## O dangling bond (backed by one Ge) near the interface of GeO2 on Ge(001), 5.0 Å into the a-GeO2 from interface 2
HSE06 hybrid DFT results
remark: one site in one model
M_tot (spin) for charge state 0: 1 μB
closest-neighbor bond length of the O atom, to Ge, charge state 0: 1.775 Å
IAO atomic charge of O for the defect in charge state 0: -0.44 e
largest Hirshfeld-projected spin on any one atom, an O atom, charge state 0: 0.91 μB

## Si vacancy with added H near the interface of SiO2 on the polar faces of 4H-SiC, 3.2 Å into the 4H-SiC from its (0001) silicon-face interface with SiO2 (interface 1)
HSE06 hybrid DFT results
remark: one site in one model; the passivant doesn't stay bonded at the defect; the defect moves or rebonds away from this site
M_tot (spin) for charge state +3: 0.00 μB
closest-neighbor bond length of the H atom, to Si, charge state +3: 1.806 Å
IAO atomic charge of H for the defect in charge state +3: -0.19 e

## vacant O site near the boundary between non-crystalline Al2O3 and non-crystalline InGaZnO4, 1.4 Å deep in the a-Al2O3 layer measured from interface 2, bonded to 3 Al
HSE06 hybrid DFT results
remark: one site in one model
M_tot (spin) for charge state 0: 0.00 μB
shortest Al-Al distance across the vacancy in charge state 0: 2.69 Å

## missing O atom with N added, near the boundary of amorphous Al2O3 on amorphous InGaZn4O7, 6.4 Å into the a-InGaZn4O7 from interface 1
HSE06 hybrid DFT results
remark: one site in one model
M_tot (spin) for charge state -1: 0.00 μB
closest-neighbor bond length of the N atom, to Ga, charge state -1: 1.922 Å
IAO atomic charge of N for the defect in charge state -1: -1.18 e

## O vacancy with added 2 H near the interface of HfO2 on Si(001), 0.3 Å into the amorphous HfO2 from interface 1, the upper (001) face of Si against HfO2
HSE06 hybrid DFT results
remark: one site in one model; the passivant doesn't stay bonded at the defect; its depth differs with its charge
M_tot (spin) for charge state +3: 1 μB
largest Hirshfeld-projected spin on any one atom, an Si atom, charge state +3: 0.52 μB

## V_N near the Al0.25Ga0.75N/GaN(0001) interface, with the Al0.25Ga0.75N pseudomorphic, 4.1 Å into the Al0.25Ga0.75N from interface 2, the N face, (000-1), of GaN against Al0.25Ga0.75N, at a site bonded to 1 Al + 3 Ga
HSE06 hybrid DFT results
remark: one site in one model
M_tot (spin) for charge state 0: 1 μB
shortest Ga-Ga distance across the vacancy in charge state 0: 2.96 Å
largest Hirshfeld-projected spin on any one atom, an Ga atom, charge state 0: 0.21 μB

## Si on In's site with added H near the interface of amorphous HfO2 on amorphous In2O3, 3.1 Å into the amorphous In2O3 from interface 1
HSE06 hybrid DFT results
remark: one site in one model
M_tot (spin) for charge state +2: 0.00 μB

## an adatom of Na on free-standing monolayer 2H-MoTe2
HSE06 hybrid DFT results
remark: the spin is unsure; may be a broken-symmetry spin state; such sites, shapes and spins missed their lab check
total magnetic moment (spin only) in charge state -1: 0.0 μB

## single NO molecule on free-standing 1L h-BN with a triangular N-centred four-atom vacancy whose 6 edge atoms are replaced by O, activated complex for permeation
HSE06-D3(BJ) on r²SCAN+rVV10 geometries results
net magnetic moment: 1 μB
theoretical Γ-point band gap (68-atom sheet supercell): 2.74 eV

## substitutional As on the Sn site in freestanding 1T-SnS2 monolayer
HSE06 hybrid DFT results
remark: such sites, shapes and spins missed their lab check
total magnetic moment (spin only) in charge state +2: 1 μB
shortest As–S interatomic distance at charge +2: 2.30 Å
Bader charge of the As atom in charge state +2: 1.03 e
total magnetic moment (spin only) in charge state +1: 0.0 μB
shortest As–S interatomic distance at charge +1: 2.39 Å
Bader charge of the As atom in charge state +1: 1.25 e

## an O vacancy with added F near the interface of amorphous HfO2 on amorphous In3GaZn2O8, 0.0 Å into the amorphous HfO2 from interface 2
HSE06 hybrid DFT results
remark: one site in one model
M_tot (spin) for charge state +1: 0.00 μB
closest-neighbor bond length of the F atom, to In, charge state +1: 2.2 Å
IAO atomic charge of F for the defect in charge state +1: -0.53 e

## (N_O + H) near the a-SiO2/a-InGaZnO4 interface (model 2), 1.5 Å into the a-InGaZnO4 from interface 1
HSE06 hybrid DFT results
remark: one site in one model; the passivant doesn't stay bonded at the defect; its depth differs with its charge
M_tot (spin) for charge state +3: 1 μB
largest Hirshfeld-projected spin on any one atom, an N atom, charge state +3: 0.61 μB

## O dangling bond (backed by one Si) near the interface of SiO2 on Si(001) under 1.5% biaxial compression, 5.4 Å into the a-SiO2 from interface 1
HSE06 hybrid DFT results
remark: one site in one model
M_tot (spin) for charge state 0: 1 μB
closest-neighbor bond length of the O atom, to Si, charge state 0: 1.655 Å
IAO atomic charge of O for the defect in charge state 0: -0.50 e
largest Hirshfeld-projected spin on any one atom, an O atom, charge state 0: 0.88 μB

## Mo on S's site in free-standing monolayer 2H-MoS2
HSE06 hybrid DFT results
remark: such sites, shapes and spins missed their lab check
total magnetic moment (spin only) in charge state +1: 1 μB
total magnetic moment (spin only) in charge state 0: 2 μB
total magnetic moment (spin only) in charge state -1: 3 μB

## Ge_ad on free-standing ML 2H-WSe2
HSE06 hybrid DFT results
remark: such sites, shapes and spins missed their lab check
total magnetic moment (spin only) in charge state -1: 1 μB
shortest Ge–Se interatomic distance at charge -1: 2.47 Å
Ge atom height h relative to the outer atomic plane of the sheet at charge -1: 2.42 Å
Bader charge of the Ge atom in charge state -1: 0.03 e

## one Si atom on free-standing monolayer h-BN with a single N vacancy, the relaxed defect's two sides differ, and one is called the upper, at the transition state for passing through
HSE06-D3(BJ) on r²SCAN+rVV10 geometries results
net magnetic moment: 1 μB
theoretical Γ-point band gap (71-atom sheet supercell): 1.79 eV